Computed values

Formula; Space group; System; Functional; Remark; Result
amorphous In-Ga oxide (In:Ga = 1:5); -; Ga atom (bonded to 4 O at 1.78 to 1.94 Å), defect-free, quenched sample 6; r2SCAN with semicore states; "such values missed their lab check; a learned potential made the glass; the sign means little, as η is near 1"; ⁷¹Ga QCC (C_Q) -18.8 MHz
monoclinic HfO₂; P2₁/c, no. 14; pair made of an O vacancy and an Y atom occupying a Hf lattice site, minimum-energy configuration at every charge state; DD-r2SCAN; not checked against measurements; "P_min (q = +1, EF at VBM), lowest principal value of the elastic dipole tensor Pij (P > 0 for expansion) 4.4 eV; elastic dipole P_mid (intermediate eigenvalue, positive for outward expansion of the crystal), charge +1, EF = VBM 8.2 eV; largest principal value of the elastic dipole tensor in charge state +1 with the Fermi level at the VBM (positive for lattice expansion) 8.6 eV"
La atom occupying an Ta site in amorphous Ta₇₅Si₂₅; -; sample mean, one value per site; DFT (r2SCAN); "not checked against measurements; a learned potential made the glass; only 1 site gave a value; sites were chosen for an easy hop of the host's atom"; ΔE‡ for the hop into a neighboring Ta vacancy 0.14 eV
bare Cu2O(111); -; "C atom (in C5H8N2; bonded to 2 N, and to O of the surface) of reacted 1,3-dimethylimidazol-2-ylidene (turned into C5H8N2O (with O from the slab, with no bond to the surface)), coverage 0.81 per nm²"; PBEsol ΔSCF on r2SCAN+rVV10 geometries; "not checked against measurements; another termination may be more stable; the surface is metastable, as it has a lower form; includes a rearrangement of the slab; other products may be lower; less sure, as electrons probably drifted into a level that the hole pulls down"; C 1s binding-energy shift from the gas-phase IMe reference (C bonded to 2 N) 3.39 eV
β-Si3N4(0001) with 6.0 NH2 and 6.0 NH per nm²; -; "C atom (in C5H4F3O2, which has no bond to the surface; bonded to O and 2 C; one of 2 alike) of reacted trifluoroacetylacetone (enol) (split into C5H4F3O2 (with no bond to the surface) and H (on N)), coverage 0.67 per nm²"; r2SCAN on r2SCAN+rVV10 geometries; other products may be lower; "ground-state Bader charge of C 0.84 e; Bader atomic charge q(C) in the core-hole final state, hole charge counted -0.29 e; adsorbate Bader electron gain in the core-hole state (overstates charge transfer) 0.09; spread of initial-state C 1s binding-energy shifts over like sites (maximum minus minimum) 0.09 eV"
individual Ag atom on an uncovered InP(110) substrate; -; -; r2SCAN+rVV10; this method missed its lab check on barriers; "Ed (hopping, easiest direction) 0.266 eV; ΔE_hop, second easiest direction 0.902 eV"
amorphous Ga2O3; -; "O atom (bonded to 3 Ga; 3.77 Å from the defect) at an O vacancy holding one H (charge +1; as H on metal; the missing O was bonded to 3 Ga; nearest metals Ga at 1.7 Å, Ga at 1.9 Å, Ga at 2.8 Å, Ga at 2.9 Å and Ga at 3.2 Å)"; HSE06 on r2SCAN geometries; "such values missed their lab check; a learned potential made the glass"; oxygen-17 quadrupolar coupling C_Q 5.11 MHz
unsupported orthorhombic SnO₂(110) film (α-PbO₂ type, Pbcn, 4 cation layers); -; 2 adsorbed HF per face per 39 Å² surface unit cell, indices based on a 4.7 × 5.7 × 5.2 Å unit cell; r2SCAN on r2SCAN+rVV10 geometries; "not checked against measurements; sensitive to the arrangement of H"; absolute difference in E_vac between the top and bottom surfaces 0.00 eV
wurtzite AlN; P6₃mc, no. 186; pair made of a Sc atom occupying an Al lattice site and a C atom occupying a N lattice site, minimum-energy configuration at every charge state; DFT (r2SCAN); "the pair may not be bound; not checked against measurements"; "P_min (q = -1, EF at VBM), lowest principal value of the elastic dipole tensor Pij (P > 0 for expansion) 2.4 eV; elastic dipole P_mid (intermediate eigenvalue, positive for outward expansion of the crystal), charge -1, EF = VBM 21.2 eV; largest principal value of the elastic dipole tensor in charge state -1 with the Fermi level at the VBM (positive for lattice expansion) 21.2 eV"
amorphous In-Ga-Zn oxide (In:Ga:Zn = 5:1:6); -; "Zn atom (bonded to 4 O; to 5 O without the defect; 3.72 Å from the defect) at an O vacancy holding two H (charge 0; as two H on metals; the missing O was bonded to 4 Zn; nearest metals Zn at 1.9 Å, Zn at 1.9 Å, Zn at 1.9 Å, Zn at 2.2 Å and Ga at 3.5 Å)"; HSE06 on r2SCAN geometries; "such values missed their lab check; a learned potential made the glass"; electric quadrupole interaction constant C_Q(⁶⁷Zn) -15.3 MHz
clean W(110) surface; -; Cl atom (bonded to Al) of intact adsorbed AlCl3, adsorbate coverage of 0.88 per nm²; PBEsol ΔSCF on r2SCAN+rVV10 geometries; "not checked against measurements; at best metastable, as a reacted form is lower; a charge-transfer final state, so the main line may lie higher"; BE(Cl 2p3/2) + Φ(adsorbate-free surface) − BE(Cl 2p3/2, Cl bonded to Al in AlCl₃ gas) -2.96 eV
(100)-oriented Si₀.₅Ge₀.₅ in the 2×1 dimer reconstruction with one chemisorbed H at every dimer atom; -; "surface Si atom (bonded to Si and 2 Ge, and to Ga of the adsorbate; level with the adsorbate-free surface's top heavy atom) beside the adsorbed product of the step Si-H* + GaMe3 → Si-GaMe2* + CH4, adsorbate coverage of 0.82 per nm²"; r2SCAN+rVV10; "one random arrangement of the alloy; the product may have lower forms"; "bond distance R(Si–Si) 2.36 Å; smallest bonded Si–Ge distance 2.41 Å; Si-Ge bond length (max) 2.46 Å; Si–Ga(ads) bond length 2.40 Å"